DFT results

With r2SCAN, we obtain for LuNiO3 in Pnma a G of 93 GPa and a Young modulus of 243 GPa.